Calculated properties

freestanding (101)-oriented HfO2 thin film 8 cation layers thick, cut from the ferroelectric orthorhombic Pca2_1 phase, polar axis along c, under -1.5% biaxial strain, 1 OH⁻ adsorbed on the positive surface and 1 H⁺ on the negative surface per 35 Å² cell
functional: r²SCAN+rVV10
remark: not checked against measurements
in-plane stress along the 4.94 Å cell edge in the bulk crystal at the same strain (tensile positive): -6.95 GPa
σyy of the identically strained bulk (in-plane y ⊥ 4.94 Å lattice vector, tensile > 0): -6.37 GPa
magnitude of σxy in the identically strained bulk (x along the 4.94 Å cell edge, y in-plane): 0.06 GPa
longitudinal surface stress along the 4.94 Å edge of the surface cell (negative if compressive): 1.13 N/m
diagonal component of the surface stress tensor perpendicular to the 4.94 Å lattice vector (tension taken as positive): 5.78 N/m
unsigned shear surface stress along the cell's 4.94 Å side: 1.47 N/m